Simulation summary

Formula; Case; Theory; Remark; lg of the substrate-to-substrate uptake rate ratio, Ru(0001) divided by SiOCH, T = 150 °C
adsorbate-free Ru(0001) against model SiOCH (methylated a-SiO2, 2.8 Si-bound CH3 and 1.4 OH per square nanometre); "initial uptake of tricarbonyl(trimethylenemethane)ruthenium after the inhibitor benzotriazole (100 Pa; a full layer wherever it stays), p_precursor = 10 Pa"; transition-state theory on r²SCAN+rVV10 (no better than guessing on published processes); "this method missed its lab check on sticking probabilities; first steps on ideal surfaces, not a film's selectivity; one patch of a glass that a learned potential made; the slab may have a lower form; this approach missed its lab check on selectivity; uptake on Ru(0001) is rough; uptake on SiOCH may be too low"; 11.0